Formula & Symmetry & System & Theory & Length of the most stretched In–P bond at 17.5% shear strain [Å] & Length of the most stretched In–P bond at 21% shear strain [Å] & Length of the most stretched In–P bond at 24.5% shear strain [Å] & Length of the most stretched In–P bond at 28% shear strain [Å] & Length of the most stretched In–P bond at 31.5% shear strain [Å] & Length of the most stretched In–P bond at 35% shear strain [Å] \\
\hline
indium(III) phosphide (InP) & F-43m & ordered alloy formed by replacing 1 out of every 4 In atoms with Ga, charge-neutral In3GaP4 cell with P-43m symmetry, sheared on the (111) plane in the [11-2] direction, remaining stresses relaxed to zero & r²SCAN & 2.590 & 2.599 & 2.609 & 2.620 & 2.630 & 2.644 \\